DFT results

* Mo₅Ru (P4/mmm, no. 123): r2SCAN+SOC average DOS within approximately ±0.2 eV of the Fermi level 0.987 states/eV per atom
* Mg₃BN₃ (magnesium boron nitride) (P4/mmm, no. 123), starting symmetry: Pmmm: r2SCAN (remark: without LO-TO splitting) highest Γ-point phonon frequency 1778 1/cm
* Al₅Bi₂As₂Sb (R3m, no. 160): rSCAN (remark: doubtful: it includes the strain energy of another functional's geometry) formation energy per atom -0.2 eV/atom
* Ti₄ZnInO₂ (P6̄m2, no. 187): r2SCAN average volume per atom 14 Å³ per atom
* NbNi₂Al (P6₃/mmc, no. 194): SevenNet-0 (machine-learned potential) (remark: without LO-TO splitting) highest Γ-point phonon frequency 331 1/cm
* ordered Mg₀.₄Zn₀.₆S₀.₂Te₀.₈ (R3m, no. 160): PBEsol conduction-band effective mass 0.12 m_e
* β-selenium(IV) oxide (Pmc2₁, no. 26), -0.8% biaxial strain parallel to (001): HSE06+D3(BJ) theoretical smallest direct gap 5.613 eV, elastic strain energy 0.574 meV atom⁻¹, mean in-plane normal stress in the tension-positive convention -0.823 GPa
* In2Al3P5 (I-4m2): SCAN average volume per atom 22 Å³ per atom